DFT results

Task: estimate the the Wannier-Mott model (on r²SCAN's masses and permittivity) result for Na2ZnGeSe4 (space group Pc).
Answer: effective Bohr radius of the Mott-Wannier exciton 13.9 Å and Wannier-Mott exciton binding energy 0.096 eV

Task: estimate the the Wannier-Mott model (on r²SCAN's masses and permittivity) result for monoclinic Na3BiO4 (space group P2/c, monoclinic).
Answer: effective Bohr radius of the Mott-Wannier exciton 5.2 Å and Wannier-Mott exciton binding energy 0.380 eV

Q: What does the Wannier-Mott model (on r²SCAN's masses and permittivity) give for orthorhombic LiCu3O2 (space group Pccm, orthorhombic)?
A: The effective Bohr radius of the Mott-Wannier exciton is 11.2 Å and the Wannier-Mott exciton binding energy is 0.089 eV.

Task: estimate the the Wannier-Mott model (on r²SCAN's masses and permittivity) result for tetragonal K2ZnGeSe4 (space group I-4, tetragonal).
Answer: effective Bohr radius of the Mott-Wannier exciton 12.2 Å and Wannier-Mott exciton binding energy 0.115 eV

Task: estimate the the Wannier-Mott model (on r²SCAN's masses and permittivity) result for CuGa2PSe2 (space group I-4m2).
Answer: effective Bohr radius of the Mott-Wannier exciton 74.4 Å and Wannier-Mott exciton binding energy 0.010 eV

Q: What does the Wannier-Mott model (on r²SCAN's masses and permittivity) give for tetragonal Li7Ag2As3 (space group I-4m2, tetragonal)?
A: The effective Bohr radius of the Mott-Wannier exciton is 79.0 Å and the Wannier-Mott exciton binding energy is 0.008 eV.

Task: estimate the the Wannier-Mott model (on r²SCAN's masses and permittivity) result for tetragonal ZnGa2Te4 (zinc gallium telluride) (space group I-42m, tetragonal).
Answer: effective Bohr radius of the Mott-Wannier exciton 57.7 Å and Wannier-Mott exciton binding energy 0.014 eV

Task: estimate the the Wannier-Mott model (on r²SCAN's masses and permittivity) result for monoclinic copper germanium sulfide.
Answer: effective Bohr radius of the Mott-Wannier exciton 52.6 Å and Wannier-Mott exciton binding energy 0.013 eV